Computed values

Task: estimate the r²SCAN+rVV10 result for monoclinic Sr₆S₅Se in C2/m, monoclinic (remark: doubtful).
Answer: me* 0.41 mₑ

Task: estimate the PBEsol result for Ga2Al3As5 in Cm.
Answer: me* 0.08 mₑ

Q: What does optB88-vdW give for rhombohedral Y₂CBr₂ in R3̄m, rhombohedral?
A: The me* is 0.49 mₑ.

Task: estimate the PBEsol result for triclinic Hg₂Zn₃CdS₂Se₄ in P1, triclinic (remark: doubtful: it relaxed to a cell whose proportions differ from the given one's by over 8%).
Answer: me* 0.04 mₑ

Task: estimate the PBEsol result for orthorhombic La₂OSe₂ in Cmcm, orthorhombic.
Answer: me* 0.53 mₑ

Q: What does r2SCAN give for monoclinic Y₄TeSSe₄ in Cm, monoclinic?
A: The me* is 0.41 mₑ.

Q: What does optPBE-vdW give for Pb3TeSeBr2 in P-1?
A: The me* is 0.28 mₑ.

Q: What does mBEEF give for orthorhombic Tl₂PdClBr₃ in Amm2, orthorhombic?
A: The me* is 0.78 mₑ.